HLE17 predicts that MgIn2GeN4 (I-4, no. 82) (remark: doubtful) has a hole effective mass (harmonic mean over directions) of 0.449 m₀.

PBEsol predicts that Co2InGe2 (P-3m1) has a volume of 14.9 Å³/atom.

PBEsol gives Al2SSe2 (Cc) (+2% biaxial strain in the (010) plane) a ΔE vs. the undeformed cell of 3.881 meV atom⁻¹ and a direction-averaged in-plane stress σ_ip (positive for tension) of 1.275 GPa.

PBEsol gives TaNb2C3 (P-62c) (remark: doubtful: the cell and its end members may not have kept one structure) a mixing energy relative to TaC and NbC in the P-62m structure of -14.68 meV atom⁻¹.